Calculations on a substrate-free HfO$_{2}$ film 8 cation layers thick, cut parallel to the (100) plane of the cubic Fm-3m crystal (clean slab with symmetry constraints) with r2SCAN+rVV10 (remark: not checked against measurements; keeps its phase only while its symmetry is held) yield a layer-averaged bond length for cation layer 1 (layer 1 outermost, both faces averaged) of 2.050 Å, a layer-averaged bond length for cation layer 2 (layer 1 outermost, both faces averaged) of 2.177 Å, a layer-averaged bond length for cation layer 3 (layer 1 outermost, both faces averaged) of 2.179 Å and a layer-averaged bond length for cation layer 4 (layer 1 outermost, both faces averaged) of 2.181 Å.
With ωB97M-V//ωB97X-D3(BJ), we obtain for the gas-phase DEA reaction MnO$_{3}$Cl + e⁻ → MnO$_{2}$Cl⁻ + O (remark: not checked against measurements; unsure, as CCSD(T) disagrees; the double hybrid and the other functionals disagree; a ground state's spin is unsure) a thermochemical threshold at 0 K of -1.14 eV.
Calculations on O vacancy in low-density a-InGaZnO$_{4}$ (density 4.75 g/cm³) (168-atom model no. 7, E$_{F}$ = E$_{CBM}$, chemical potential from ½O$_{2}$) with DD-PBE0 (remark: a learned potential made the glass; not checked against measurements) yield an E$_{f}$ + E$_{m}$ (lowest formation energy, long-range migration barrier), q = +2 of 5.71 eV.
Calculations on the removal of one surface atom as YCl3(g) on initially bare bixbyite Y2O3(111), after replacing 1.5 O per nm² by 2 Cl each (1.94 nm² cell) with r2SCAN+rVV10 (remark: not checked against measurements; an upper bound) yield a lowest removal energy found among the sites, with any ligands supplied by the surface of 8.69 eV.
With PBE0-D3(BJ)//ωB97X-D3(BJ), we obtain for the gas-phase dissociative ionization e⁻ + CoCl2(SMe2) → CoCl(SMe2)⁺ + Cl + 2 e⁻ (remark: not checked against measurements) a thermochemical threshold at 0 K of 10.83 eV.
With PBE0-D3(BJ), we obtain for the gas-phase reaction CoMe(CO)4 → CoMe(CO)3 + CO a d$_{reactant}$(Co-C), leaving ligand of 1.779 Å, a total WMBO to the leaving ligand of 0.66, a relaxed bond stiffness (inverse compliance) of the bond being cleaved of 249 N/m, a sum of Bader atomic charges over the leaving ligand in the reactant of -0.12 e and an electronic dissociation energy to unrelaxed fragments of 180 kJ/mol.
With PBEsol on rescaled r2SCAN geometries, we obtain for hydrogen trapped by the nitrogen vacancy in titanium mononitride (TiN) in Fm-3m, #225 (H coordinated by 6 Ti) (remark: not checked against measurements) an interstitial H–vacancy binding energy without zero-point correction (positive = attractive) of 2.79 eV and a H–vacancy binding energy (relative to interstitial H, positive for attraction, with r2SCAN ZPE correction) of 2.88 eV.
Calculations on gaseous Zr(NMe2) (name: (dimethylamido)zirconium) with PBE0-D3(BJ)//ωB97X-D3(BJ) (remark: not checked against measurements; a ground state's spin is unsure) yield a VIE of 5.59 eV, an adiabatic IE with rearrangement upon ionization of 5.50 eV, an electron affinity (vertical) of 0.45 eV and an AEA of 0.56 eV.
Calculations on a Ga atom (bonded to 4 O; 3.71 Å from the defect) at an O vacancy holding one H (charge -1; as H on metal; the missing O was bonded to 3 Ga; nearest metals Ga at 1.9 Å, Ga at 2.0 Å, Ga at 2.6 Å, Ga at 3.2 Å and Ga at 3.4 Å) in amorphous In-Ga oxide (In:Ga = 1:5) with DFT (r2SCAN) (remark: such values missed their lab check; a learned potential made the glass; metals trap two of the electrons, and in HSE06 such forms are almost never as stable as charge +1) yield a ⁷¹Ga NMR quadrupolar coupling parameter C_Q of -15.9 MHz and a quadrupolar asymmetry parameter η$_{Q}$ of 0.16.
Calculations on the gas-phase ligand exchange Pt(acac)2 + SiH2Cl2 → Pt(acac)Cl + SiH2ClOC(CH3)(CHC(CH3)(O)) (acac: acetylacetonate) with ωB97X-D3(BJ) yield a Pt–O bond distance (reacting bond, first reactant) of 1.99 Å, a first-reactant Mayer bond order for the Pt–O bond that undergoes reaction of 1.21, a q(Pt) (Hirshfeld, reactant 1) of 0.34 e, a second reactant's reacting Si–Cl bond length of 2.04 Å, a MBO of the reacting Si–Cl bond in reactant 2 of 1.18 and a q$_{Hirshfeld}$(Si) in reactant 2 of 0.35 e.
With DFT-PBEsol, we obtain for polar o-ZrO$_{2}$ with 6.25% of the cations replaced by La, placed by filling adjacent cation planes normal to its b axis in turn, and 1.56% of the O sites vacant for compensation (unclamped Zr$_{30}$La$_{2}$O$_{63}$ supercell, homogeneous polarization inversion that interconverts the polar and nonpolar layers) (remark: not checked against measurements) an energy barrier to polarisation reversal, ΔE$_{b}$ of 39.2 meV per formula unit, a ΔE(reversed − initial), same dopant site occupancy of 15.0 meV per formula unit and a half the switched polarization along c of 46.4 μC/cm2.
With r2SCAN-D4//PBE0-D3(BJ), we obtain for the gas-phase reaction Al(iPr)3 + H2O → Al(iPr)2(OH) + C3H8 (remark: not checked against measurements) a ΔH(298 K) of reaction of -166.3 kJ/mol.
With r2SCAN+rVV10, we obtain for lutetium- and niobium-codoped Hf$_{0.5}$Zr$_{0.5}$O$_{2}$, space group Pbcn (No. 60), cation-site fractions 12.5% Lu and 12.5% Nb (fully relaxed Hf$_{12}$Zr$_{12}$Lu$_{4}$Nb$_{4}$O$_{64}$ supercell, one special quasi-random structure) an effective coordination number of Lu of 5.8, an average bond length of Lu of 2.185 Å, an effective coordination number of Hf of 5.7, an average bond length of Hf of 2.080 Å, an effective coordination number of Zr of 5.7 and an average bond length of Zr of 2.092 Å.
With r2SCAN+rVV10, we obtain for the Wulff shape of antipolar orthorhombic (Pbca) ZrO2 (long axis a, bare, built from the faces (001), (010), (011), (100), (201), (210), (211)) (remark: not checked against measurements) an area share of the (210) faces of 0.0 %.
Calculations on an O atom (bonded to 1 Ga and 2 Zn; 2.49 Å from the defect) at an O vacancy holding one H (charge -1; as H on metal; the missing O was bonded to 1 Ga and 3 Zn; nearest metals Zn at 1.4 Å, Zn at 1.9 Å, Zn at 2.0 Å, Ga at 2.3 Å and Zn at 3.3 Å) in amorphous Ga-Zn oxide (Ga:Zn = 1:5) with HSE06 on r2SCAN geometries (remark: such values missed their lab check; a learned potential made the glass; it may ionize in a larger cell; metals trap two of the electrons, and in HSE06 such forms are almost never as stable as charge +1) yield an oxygen-17 quadrupolar coupling C_Q of 3.52 MHz.
With r2SCAN+rVV10, we obtain for a 3-atom Cu cluster on Mo(110), with half a layer of O in threefold hollows (2×1) (lowest flat-lying form) a minimum intra-cluster Cu-Cu bond length of 2.49 Å, a shortest adsorbate–Mo(surface) distance of 2.47 Å, a cluster charge by Bader (QTAIM) partitioning of -0.14 e, a net Hirshfeld spin moment of the cluster of 0.0 μB and a cluster–support adhesion energy, E$_{adh}$ (gas-phase cluster fixed in the adsorbed geometry as reference, positive for binding) of 6.69 eV.
Calculations on Os$_{2}$Al$_{3}$ in I4/mmm, #139 (0.2 at% Os above stoichiometry) with r2SCAN + transition-state theory with r2SCAN vibrations (remark: this method missed its lab check on diffusion in compounds; a lower path may exist; uses lower magnetic states in which it wasn't relaxed) yield an Arrhenius activation energy of the c-axis mass-transport diffusion coefficient of complete formula units (not a tracer coefficient) at 300 °C of 4.65 eV, a log10 of the mass-transport (not tracer) diffusion coefficient of whole formula units in cm²/s at 100 °C along the c axis of -64.4, a log10 of the mass-transport (not tracer) diffusion coefficient of whole formula units in cm²/s at 300 °C along the c axis of -42.5, a log10 of the mass-transport (not tracer) diffusion coefficient of whole formula units in cm²/s at 400 °C along the c axis of -36.4, a c-axis Arrhenius prefactor of the net-transport diffusivity of formula units, non-tracer of 0.02 cm²/s and a c-axis activation volume for net diffusive transport of whole formula units (not tracer diffusion) of 1.07 atomic volumes.
Calculations on Nb$_{\mathrm{Si}}$ in zinc blende Ge$_{0.5}$Si$_{0.5}$ (ordered model, q = -1, spin moment 2 μ$_{B}$, without phonon-carrier scattering) with r2SCAN + T-matrix and Boltzmann transport (remark: this method missed its lab check on dopants that give free carriers; leaves out scattering by the defect's spin or reorientation; the real, disordered material conducts heat much less well) yield a lattice thermal conductivity at 300 K for a defect concentration of 1 × 10¹⁷ cm⁻³ of 127 W/(m·K), a κ$_{L}$ at 300 K with 1 × 10¹⁸ defects/cm³ of 119 W/(m·K), a lattice thermal conductivity at 300 K for a defect concentration of 1 × 10¹⁹ cm⁻³ of 87.2 W/(m·K), a phonon thermal conductivity at 300 K and a defect density of 1 × 10²⁰ cm⁻³ of 42.1 W/(m·K) and a κ$_{L}$ at 300 K with 1 × 10²¹ defects/cm³ of 15.4 W/(m·K).
Calculations on an ordered monolayer of the phosphonic acid C2H7O3P (R-PO(OH)2 → RPO3H* + ½ H2, R = ethyl) on (0001) face of bare cobalt (grafting density 3.81 molecules/nm², 1 per simulation cell) with rev-vdW-DF2 yield an average number of bonds to the surface of 3 per molecule and a mean molecule–substrate oxygen–cobalt bond distance of 2.12 Å.
With DFT-PBEsol, we obtain for the band of the bend of SiH bonded to three Si (2 modes per cell) at the reacting site after the step AsH3(g) → AsH2* + H* (at the two atoms of one dimer (bare Si and bare Si)) on clean 2×1-reconstructed Si(001) surface (2.4 nm² supercell) (remark: not checked against measurements; the product may have lower forms; rough, from few k-points) an IR band intensity per simulation cell (sum over both field directions parallel to the surface) of 810 km/mol.
Calculations on SiOC(CH$_{3}$)(CHC(CH$_{3}$)(O)) adsorbed on the Ru(10-11) surface with rev-vdW-DF2 yield a Bader net charge Q$_{ads}$ of -0.28 e, a Δφ on adsorption at 0.93 nm² per adsorbate of -0.63 eV and an upper end of the adsorbate's harmonic vibrational spectrum of 3047 cm-1.
With DFT (r2SCAN), we obtain for the Ru-rich APB on (2 1 0) with R = 1/2[1 -1 1] in CsCl-type RuAl (remark: not checked against measurements) an antiphase domain boundary energy at the elemental aluminum chemical potential of 1.703 J m-2.
With LAK on r2SCAN geometries, we obtain for Ge (Fd-3m) with As on 0.781% of the Ge sites (3.4×10²⁰ cm⁻³) (periodic array of neutral dopants, at the undoped r2SCAN lattice, no spin-orbit coupling, conduction band edge taken at L) (remark: not checked against measurements) a dopant-induced shift of the lowest CBM sublevel of -0.250 eV, a spectral weight of the lowest level of the split conduction band edge of 14 %, a doping-induced shift of the second-lowest level of the split conduction band edge of -0.021 eV and a spectral weight carried by the second-lowest level arising from the conduction-band-edge splitting of 81 %.
Calculations on the reaction cyclo[CCH2CH2CH(O)CHCH2CH2CH]* + O* → cyclo[CCH(O)CH2CH2CCHCH2CH2]* + OH* on Rh(211) with harmonic transition-state theory on r2SCAN+rVV10//rev-vdW-DF2 (remark: the same calculation in rev-vdW-DF2 missed its lab check on barriers; the slab's lower magnetic state isn't used) yield a log₁₀(k$_{1}$/s⁻¹), forward step, per site with θ = 1 for each adsorbed reactant, T = 200 °C of -0.8, a log₁₀(k$_{1}$/s⁻¹), forward step, per site with θ = 1 for each adsorbed reactant, T = 300 °C of 1.7, a log₁₀(k$_{1}$/s⁻¹), forward step, per site with θ = 1 for each adsorbed reactant, T = 400 °C of 3.4 and a common logarithm of the rate constant of the back reaction in s⁻¹ per site, at 300 °C and unit coverages of -4.4.